We ran HSE06 hybrid DFT on Cu1 Ir2 Sc3 (P4/mmm) and found that its elastic constant C44 is 75.20 GPa, its Poisson's ratio (Hill average) is 0.264, its longitudinal speed of sound in a polycrystal is 4.923 km/s, its transverse speed of sound in a polycrystal is 2.789 km/s and its elastic Debye temperature is 360.1 K.
We ran PET-OMAD-S (machine-learned potential) on TiIrRhGa (I-4m2) and found that its elastic constant C44 is 109.2 GPa, its Poisson's ratio (Hill average) is 0.309, its longitudinal speed of sound in a polycrystal is 5.277 km/s, its transverse speed of sound in a polycrystal is 2.773 km/s and its elastic Debye temperature is 383.4 K.
We ran PET-OMAD-S (machine-learned potential) on Sr3STe2 (P-3m1) and found that its elastic constant C44 is 33.61 GPa, its Poisson's ratio (Hill average) is 0.242, its longitudinal speed of sound in a polycrystal is 3.932 km/s, its transverse speed of sound in a polycrystal is 2.294 km/s and its elastic Debye temperature is 237.2 K.
When As4 Hg1 S1 Sc4 (R3m) is calculated with MACE-MPA-0 (machine-learned potential), the elastic constant C44 is 9.44 GPa, the Poisson's ratio (Hill average) is 0.412, the longitudinal speed of sound in a polycrystal is 4.029 km/s, the transverse speed of sound in a polycrystal is 1.560 km/s and the elastic Debye temperature is 171.7 K.
When Al2 Ba1 Mo1 O9 Sr2 (P-3m1) is calculated with DFT (PBEsol), the elastic constant C44 is 81.31 GPa, the highest zone-centre vibration of the computed cell is 784.3 cm⁻¹, the energy of mixing from Sr3Al2MoO9 and Ba3Al2MoO9 in the P-3m1 structure is 8.367 meV/atom, the Poisson's ratio (Hill average) is 0.251, the longitudinal speed of sound in a polycrystal is 7.153 km/s and the transverse speed of sound in a polycrystal is 4.122 km/s.
When Au1 Nb1 Zr2 (P4/mmm) is calculated with PET-MAD-S 1.6 (machine-learned potential), the elastic constant C44 is 58.05 GPa, the Poisson's ratio (Hill average) is 0.342, the longitudinal speed of sound in a polycrystal is 4.093 km/s, the transverse speed of sound in a polycrystal is 2.006 km/s and the elastic Debye temperature is 246.6 K.
When silver aluminum telluride (P42/m) is calculated with MACE-MPA-0 (machine-learned potential), the elastic constant C44 is 1.98 GPa and the Poisson's ratio (Hill average) is 0.296.
We ran PET-OMAD-S (machine-learned potential) on B2 N1 P1 (I-42d) and found that its elastic constant C44 is 233.1 GPa, its Poisson's ratio (Hill average) is 0.160, its Vickers hardness (empirical estimate) is 30.89 GPa, its longitudinal speed of sound in a polycrystal is 12.49 km/s, its transverse speed of sound in a polycrystal is 7.942 km/s and its elastic Debye temperature is 1273 K.
When O6 Sn2 Zr1 (P-31m) is calculated with PET-OMAD-S (machine-learned potential), the elastic constant C44 is 121.8 GPa, the Poisson's ratio (Hill average) is 0.290, the longitudinal speed of sound in a polycrystal is 6.935 km/s, the transverse speed of sound in a polycrystal is 3.768 km/s and the elastic Debye temperature is 543.7 K.
When Al2 Ga2 In3 Sb7 (R3m) is calculated with DFT (PBEsol), the elastic constant C44 is 22.10 GPa, the Poisson's ratio (Hill average) is 0.281, the Vickers hardness (empirical estimate) is 3.658 GPa, the longitudinal speed of sound in a polycrystal is 3.886 km/s, the transverse speed of sound in a polycrystal is 2.143 km/s and the elastic Debye temperature is 225.7 K.
When ordered HgSe0.6Te0.4 (R3m) is calculated with MACE-MPA-0 (machine-learned potential), the elastic constant C44 is 12.35 GPa, the Poisson's ratio (Hill average) is 0.337, the longitudinal speed of sound in a polycrystal is 2.775 km/s, the transverse speed of sound in a polycrystal is 1.375 km/s and the elastic Debye temperature is 142.6 K.
We ran PET-OMat-S (machine-learned potential) on Cl5 Cs2 Sc1 (P4/mmm) and found that its elastic constant C44 is 4.40 GPa, its Poisson's ratio (Hill average) is 0.267, its longitudinal speed of sound in a polycrystal is 2.538 km/s, its transverse speed of sound in a polycrystal is 1.432 km/s and its elastic Debye temperature is 141.7 K.
When ordered Sc0.5In0.25Al0.25N (P3m1) is calculated with SevenNet-l3i5 (machine-learned potential), the elastic constant C44 is 49.95 GPa, the Poisson's ratio (Hill average) is 0.343, the longitudinal speed of sound in a polycrystal is 6.900 km/s, the transverse speed of sound in a polycrystal is 3.369 km/s and the elastic Debye temperature is 468.7 K.
We ran PET-OMat-S (machine-learned potential) on F6 Li1 Mo1 Tl1 (P312) and found that its elastic constant C44 is 10.61 GPa, its Poisson's ratio (Hill average) is 0.361, its longitudinal speed of sound in a polycrystal is 2.862 km/s, its transverse speed of sound in a polycrystal is 1.334 km/s and its elastic Debye temperature is 171.8 K.
We ran MACE-MPA-0+D3(BJ) (machine-learned potential) on O9 Se4 (R-3) and found that its elastic constant C44 is 13.74 GPa, its highest zone-centre vibration of the computed cell is 750.8 cm⁻¹ and its Poisson's ratio (Hill average) is 0.245.
When Al1 Nb2 V3 (R-3m) is calculated with PET-OMat-S (machine-learned potential), the elastic constant C44 is 70.56 GPa, the Poisson's ratio (Hill average) is 0.347, the longitudinal speed of sound in a polycrystal is 6.091 km/s, the transverse speed of sound in a polycrystal is 2.944 km/s and the elastic Debye temperature is 396.0 K.
We ran PET-OMAD-S (machine-learned potential) on As2 Ba4 Br1 H1 (R-3m) and found that its elastic constant C44 is 17.71 GPa, its Poisson's ratio (Hill average) is 0.252, its longitudinal speed of sound in a polycrystal is 2.961 km/s, its transverse speed of sound in a polycrystal is 1.705 km/s and its elastic Debye temperature is 173.5 K.
We ran MACE-MPA-0+D3(BJ) (machine-learned potential) on AlSiO3 (P-31m) and found that its elastic constant C44 is 34.27 GPa, its highest zone-centre vibration of the computed cell is 778.0 cm⁻¹, its Poisson's ratio (Hill average) is 0.289, its longitudinal speed of sound in a polycrystal is 8.787 km/s, its transverse speed of sound in a polycrystal is 4.790 km/s and its elastic Debye temperature is 708.3 K.
We ran PET-OMat-S (machine-learned potential) on As1 Ba1 H1 Mg1 (P3m1) and found that its elastic constant C44 is 31.07 GPa, its Poisson's ratio (Hill average) is 0.219, its longitudinal speed of sound in a polycrystal is 3.979 km/s, its transverse speed of sound in a polycrystal is 2.386 km/s and its elastic Debye temperature is 277.0 K.
When ZnIn2SnN4 (I-4) is calculated with MACE-MPA-0 (machine-learned potential), the elastic constant C44 is 81.54 GPa, the Poisson's ratio (Hill average) is 0.313, the longitudinal speed of sound in a polycrystal is 5.610 km/s, the transverse speed of sound in a polycrystal is 2.928 km/s and the elastic Debye temperature is 395.8 K.
When chalcopyrite CuBSe2 is calculated with DFT (PBEsol), the elastic constant C44 is 66.14 GPa, the Poisson's ratio (Hill average) is 0.279, the longitudinal speed of sound in a polycrystal is 5.428 km/s, the transverse speed of sound in a polycrystal is 3.005 km/s and the elastic Debye temperature is 390.6 K.
We ran HSE06 hybrid DFT on Al1 Co2 Mn1 (P4/mmm) (remark: doubtful) and found that its elastic constant C44 is 126.6 GPa, its Poisson's ratio (Hill average) is 0.214, its longitudinal speed of sound in a polycrystal is 5.616 km/s, its transverse speed of sound in a polycrystal is 3.388 km/s and its elastic Debye temperature is 478.2 K.
When CoPt7 (I4/mmm) is calculated with MACE-MPA-0 (machine-learned potential), the elastic constant C44 is 90.34 GPa, the Poisson's ratio (Hill average) is 0.368, the longitudinal speed of sound in a polycrystal is 4.281 km/s, the transverse speed of sound in a polycrystal is 1.954 km/s and the elastic Debye temperature is 264.6 K.
When Ga6 Pd1 Y1 (P4/mmm) is calculated with DFT (PBEsol), the elastic constant C44 is 24.55 GPa, the Poisson's ratio (Hill average) is 0.428, the longitudinal speed of sound in a polycrystal is 3.890 km/s, the transverse speed of sound in a polycrystal is 1.382 km/s and the elastic Debye temperature is 178.3 K.
When Ca1 Cu2 In1 (Fm-3m) is calculated with DFT (PBEsol), the elastic constant C44 is 22.95 GPa, the Poisson's ratio (Hill average) is 0.355 and the longitudinal speed of sound in a polycrystal is 3.948 km/s.
When Al2 N1 P1 (P3m1) is calculated with vdW-DF2, the elastic constant C44 is 54.13 GPa, the Poisson's ratio (Hill average) is 0.235, the Vickers hardness (empirical estimate) is 9.097 GPa, the longitudinal speed of sound in a polycrystal is 8.304 km/s, the transverse speed of sound in a polycrystal is 4.886 km/s and the elastic Debye temperature is 636.2 K.
When O6 Si2 Zr1 (P-31m) is calculated with rigid-ion Morse (force field), the elastic constant C44 is 178.9 GPa, the Poisson's ratio (Hill average) is 0.281, the longitudinal speed of sound in a polycrystal is 10.15 km/s, the transverse speed of sound in a polycrystal is 5.601 km/s and the elastic Debye temperature is 870.8 K.
We ran PET-OMat-S (machine-learned potential) on TaZr4TiN6 (P4mm) and found that its elastic constant C44 is 93.12 GPa, its Poisson's ratio (Hill average) is 0.288, its longitudinal speed of sound in a polycrystal is 7.157 km/s, its transverse speed of sound in a polycrystal is 3.905 km/s and its elastic Debye temperature is 573.8 K.
We ran MACE-MPA-0 (machine-learned potential) on Au1 C1 Nb2 (R-3m) and found that its elastic constant C44 is 56.95 GPa, its Poisson's ratio (Hill average) is 0.315, its longitudinal speed of sound in a polycrystal is 4.409 km/s, its transverse speed of sound in a polycrystal is 2.290 km/s and its elastic Debye temperature is 308.2 K.
When Ga2AlPN2 (P3m1) is calculated with PET-OMat-S (machine-learned potential), the elastic constant C44 is 61.31 GPa, the Poisson's ratio (Hill average) is 0.258, the Vickers hardness (empirical estimate) is 10.08 GPa, the longitudinal speed of sound in a polycrystal is 6.847 km/s, the transverse speed of sound in a polycrystal is 3.913 km/s and the elastic Debye temperature is 533.2 K.
When As1 Br1 Zn2 (I-42d) is calculated with PET-MAD-S 1.6 (machine-learned potential), the elastic constant C44 is 21.02 GPa, the Poisson's ratio (Hill average) is 0.315, the longitudinal speed of sound in a polycrystal is 3.699 km/s, the transverse speed of sound in a polycrystal is 1.922 km/s and the elastic Debye temperature is 219.0 K.
When Fe1 Rh2 Sc3 (P4/mmm) is calculated with HSE06 hybrid DFT (remark: doubtful), the elastic constant C44 is 25.37 GPa, the Poisson's ratio (Hill average) is 0.385, the longitudinal speed of sound in a polycrystal is 4.808 km/s, the transverse speed of sound in a polycrystal is 2.081 km/s and the elastic Debye temperature is 272.9 K.